1. Ba3Ca (#123), at the lattice parameters of Ba3Sr: r2SCAN-L mean Fermi velocity 1.822 10⁵ m/s
2. MgSc2GeO6 (#164), (0001) in-plane biaxial strain of +1.6%: PBEsol volume 11.8 Å³/atom